First-principles data

Sn₄Pb₂SSe₅ (Cm) ([001] axis strained uniaxially by -1.5%) was studied in DFT-r2SCAN (remark: doubtful: the cell's symmetry or starting geometry may have kept it from a lower structure), where its average transverse strain equals 0.291 %.
Within DFT-PBE, Bi₇Sb (R3m) ([0001] axis strained uniaxially by +1%) is found to have an average transverse strain of -0.218 %.
anatase (TiO₂) ([001] axis strained uniaxially by +1%) was studied in DFT (LDA), where its average transverse strain equals -0.282 %.
Zr₃HfO₈ (I-42m) ([110] axis strained uniaxially by -2%) was studied in DFT-PBEsol, where its average transverse strain equals 0.707 %.
Within DFT-PBEsol, B8 BaO ([1-100] axis strained uniaxially by -1.6%) is found to have an average transverse strain of 0.534 %.
Mo₂WN₃ (P-6m2) ([0001] axis strained uniaxially by -1%) was studied in DFT-PBEsol, where its average transverse strain equals 0.296 %.
TaNb₂VC₄ (R3m) ([0001] axis strained uniaxially by +1%) was studied in DFT-PBE, where its average transverse strain equals -0.251 %.
Within DFT-PBEsol, Mg8S7Se (P3m1) (+0.5% uniaxial strain along [0001]) is found to have an average transverse strain of -0.149 %.
Within r2SCAN+rVV10, SiC (P-6m2) ([1-100] axis strained uniaxially by +1%) is found to have an average transverse strain of -0.193 %.
Within DFT-PBEsol, Al₂GaInSe₆ (R3) ([11-20] axis strained uniaxially by +2%) is found to have an average transverse strain of -0.600 %.
GaInO₃ (R3c) ([11-20] axis strained uniaxially by +0.8%) was studied in DFT-PBEsol, where its average transverse strain equals -0.265 %.
PaNa₃F₈ (I4/mmm) ([001] axis strained uniaxially by +2.4%) was studied in DFT-r2SCAN, where its average transverse strain equals -0.394 %.